First-principles data

| compound | space group | method | ΔH_f [eV atom⁻¹] |
|---|---|---|---|
| Rh3Cd2Sb | P-3m1 | GGA-PBEsol | -0.3 |